First-principles data

crystal  symmetry  theory  ρ_calc [g cm⁻³]  mean distance to the closest neighbouring atom [Å]  unit cell dimension a [Å]  unit-cell edge length c [Å]  mean Rb–neighbor distance (6 nearest neighbors) [Å]  mean Cs–neighbor distance (6 nearest neighbors) [Å]
CsRbCu2Hf2N4  I-42m  GGA-PBE  6.451  2.298  5.369  13.54  3.148  3.198